Computed values

According to r2SCAN+rVV10, cubic TiN(100)/cubic BP(100) has a shortest film–substrate distance of 1.46 Å.

At the DFT (r2SCAN) level, the NbW₉ (010) surface in P2/m, No. 10 shows a surface formation energy of 3.41 J m-2.

At the hybrid DFT (HSE06) level, Ca₂Hf₃O₈ in C2/m, No. 12 shows a computed E_gap of 5.82 eV.

At the r2SCAN+rVV10 level, rhombohedral MgTiO₃(0001)/rhombohedral ZnTiO₃(0001) shows an ideal work of separation (W_sep) of 2.31 J m-2, a shortest film–substrate distance of 2.16 Å and a dipole-induced potential shift at the interface of -0.466 eV.